[PBEsol] ordered Sc0.5Al0.5N (R-3m, #166), ordered, space group R-3m, 12% unlike pairs: energy difference ΔE with respect to the R-3m arrangement having 25% dissimilar-atom pairs = 1.198 meV/atom